AgGa3As2Se2 in P-4m2
functional: DFT-LDA
elastic constant C44: 33.58 GPa
Poisson's ratio (Hill average): 0.324
longitudinal speed of sound in a polycrystal: 4.404 km/s
transverse speed of sound in a polycrystal: 2.247 km/s
elastic Debye temperature: 263.4 K